DFT results

When the recoil ejection of F from the surface of Si(111), with one Cl on each top Si atom, then modified (Cl replaced by F: 0.9 per nm²) (kick along the outward normal to the F atom, which has 1 F-Si bond to the surface and lies 0.46 Å below the highest atom, 1.15 nm² cell at 0 K, one trajectory after a recoil of 6.7 eV) is calculated with r2SCAN molecular dynamics, the restoring force on F at 6.87 fs is 4.14 eV/Å, the restoring force on F at 15.3 fs is 3.05 eV/Å, the restoring force on F at 24.22 fs is 2.19 eV/Å, the restoring force on F at 37.98 fs is 0.96 eV/Å, the restoring force on F at 55.1 fs is 0.39 eV/Å and the restoring force on F at 71.22 fs is 0.20 eV/Å. We ran r2SCAN ΔSCF on r2SCAN+rVV10 geometries on an N atom (in C8H17N2Ni; bonded to 2 C and Ni; accepting an H bond from O; one of 2 alike) of the adsorbed product of the step O-H* + Ni(iPr-amd)2 → O-Ni(iPr-amd)* + HiPr-amd (iPr-amd = N,N'-diisopropylacetamidinato) on (101)-oriented α-cristobalite SiO2 with a single-silanol surface concentration of 4.9 × 10¹⁴ cm⁻² (coverage 0.61 per nm²) (remark: not checked against measurements; the product may have lower forms) and found that its N 1s core-level shift with respect to N bound to 3 H atoms in gaseous NH3 is -1.88 eV, its ΔBE_initial(N 1s) vs. N bonded to 3 H in NH3(g) is 1.10 eV and its final-state term of ΔBE(N 1s) vs. gas-phase NH3 (reference N bonded to 3 H) is -2.98 eV.